Calculated properties

Ru(0001) slab with an ordered (2×2) overlayer of O adatoms in threefold hcp positions (¼ monolayer), Si atom (bonded to F and 3 C) of intact adsorbed SiMe3F, surface coverage 0.99 nm⁻² by r2SCAN ΔSCF on r2SCAN+rVV10 geometries (remark: not checked against measurements; the hole is probably overscreened in this small cell) → core-level Si 2p3/2 binding-energy shift (relative to Si bonded to F and 3 C in gaseous SiMe3F, after adding the adsorbate-free surface's work function) -0.21 eV, final-state (screening) part of the Si 2p3/2 shift (relative to Si bonded to F and 3 C in gaseous SiMe3F, after adding the adsorbate-free surface's work function) -1.48 eV
amorphous In-Ga oxide (In:Ga = 3:1), In atom (bonded to 6 O; 2.21 Å from the defect) at an O vacancy (charge +2; the missing O was bonded to 4 In and 1 Ga; nearest metals Ga at 2.2 Å, In at 2.2 Å, In at 2.4 Å, In at 2.5 Å and In at 2.6 Å) by r2SCAN (remark: not checked against measurements; a learned potential made the glass; includes a lasting rearrangement of the glass; without the cell's charged background, about 0.2 eV higher per unit of positive charge; with the core hole its sign may differ) → initial-state ΔBE(In 1s) vs. the In mean in the defect-free film 0.68 eV, change in the atom's initial-state In 1s binding energy on introducing the defect 0.34 eV